DFT results

1. monoclinic Cl4F2Rb2Ti [C2/m], (110) facet: band alignment (HSE06, as a correction to r²SCAN+rVV10) limiting barrier from InP by HSE06 0.03 eV, barrier for electrons from InP by HSE06 0.03 eV, barrier for holes from InP by HSE06 2.04 eV